Simulation summary

With PBEsol, we obtain for Ti₅As₂S (space group Pbam, no. 55) an average volume per atom of 15.2 A^3/atom.

Calculations on a (101)-oriented surface of PtNi₅ (space group P4/mmm, no. 123) (12.5 Å film) with MEAM (force field) yield a specific surface energy of 1.75 J/m2.

With PET-OMat-S (machine-learned potential), we obtain for Ta₆W₅Co (space group Immm, no. 71) a heat of formation of -0.09 eV per atom.

With r2SCAN, we obtain for a sheet of Sr2CaI6 an IP of 7.18 eV.

With r2SCAN, we obtain for Cd2Zn3Hg3S2Te6 (space group C2) a density of 6.387 g/cc, a mean distance to the closest neighbouring atom of 2.573 Å, a cell parameter a of 8.855 Å, a b lattice parameter of 12.35 Å, a lattice constant c of 8.809 Å and a conventional-cell β of 90.08 °.

Calculations on Sb_Mn× in LiMnSb (space group P4/nmm, no. 129) (24-atom cell, from the pure elements) with PET-OMat-S (machine-learned potential) yield a defect formation energy of 0.55 eV.

With HSE06, we obtain for a (001)-oriented surface of Pt₂Ni (space group I4/mmm, no. 139) (16.5 Å film) a calculated energy gap of 0.00 eV.

With r2SCAN, we obtain for a (100)-oriented surface of LaFeGe₃ (space group I4mm, no. 107) (8.6 Å film) a spin polarisation in the vicinity of the Fermi level of -46.37 % and a maximum local spin moment of 2.554 μB.